Computed values

titanium vanadium tungsten nitride (TiV2WN2) in Imm2, orthorhombic, (010) facet, 4.2 Å thick film / PBEsol / work function 3.76 eV